Calculated properties

molybdenum silicide MoSi2 in I4/mmm, C11b structure, in biaxial tension in (110), equal strains in the plane, free along its normal; RPBE (remark: not checked against measurements; in r2SCAN an instability sets in before the peak); ideal biaxial tensile strength σ_id (first peak in true stress) 30.9 GPa; biaxial ε_eng at σ_peak 14 %